In2Te2Se (space group Cc, monoclinic) by HSE06 hybrid DFT -> theoretical energy band gap 1.69 eV
CaMgF4 (space group C2/c, monoclinic) by GW (G0W0 from r2SCAN) -> theoretical energy band gap 11.85 eV